Computed values

| Compound | Symmetry | System | Method | Remark | Result |
|---|---|---|---|---|---|
| La2PTe | No. 160 | - | r2SCAN meta-GGA | - | lattice constant a 4.317 Å; lattice constant c 23.12 Å; density 5.826 g/cm³; mean distance to the nearest neighbour 3.063 Å; shortest distance between two atoms 2.965 Å |
| AlPt2Y | No. 166 | (11-20) face, 6.5-Å-thick slab | MS-PBEl | doubtful: it includes the strain energy of another functional's geometry | surface energy 1.5 J/m2 |